Formula  Symmetry  experiment  Functional  E_form [eV atom⁻¹]
Ti3Co2Cu2Sb4  R-3m, #166  -  r2SCAN  -0.39
Co3RuBe16Al3Si  R3m, #160  -  r2SCAN  -0.34
InI3  P-3  InI3 (P21/c): formation enthalpy = -238 kJ/mol (298 K)  r2SCAN  -0.60
HfTe  P-6m2, #187  -  r²SCAN+rVV10  -0.81